Q: What does HSE06+D3 give for Br6 C2 Zn1 (P2_1/c) (2 GPa)?
A: The electron effective mass is 0.97 m_0.

Task: estimate the SCAN result for RbPH (P1).
Answer: electron effective mass 0.53 m_0

Q: What does DFT (LDA) give for Cs1 O8 Sc1 Se2 (P-3m1)?
A: The electron effective mass is 0.64 m_0.

Task: estimate the DFT-r2SCAN result for C2 Ca1 O6 Pb1 (R-3) (remark: doubtful).
Answer: electron effective mass 1.24 m_0